LAK run on V_O defect in a stack of a-ZrO2 sandwiched between TiN(001) electrodes, with added O at an areal density of 5.2 nm⁻², 5.9 Å from the electrode's outer plane at interface 2, in the amorphous ZrO2, at a site bonded to 4 Zr, 8.6×10¹³ per cm² (remark: one site in one model) finished: charge state at the electrode's Fermi level = 2 e, number of Bader electrons that the electrode gains from the defect = 0.71
r2SCAN run on interstitial H in a stack of monoclinic HfO2(010) between TiN(001) electrodes, 7.8 Å from the electrode's outer plane at interface 1, in the monoclinic HfO2, 9.4×10¹³ per cm² (remark: one site in one model) finished: charge state at the electrode's Fermi level = -1 e, number of Bader electrons that the electrode gains from the defect = -0.42, Bader charge of the H atom = -0.56 e, length of the H atom's shortest bond, to Hf = 1.93 Å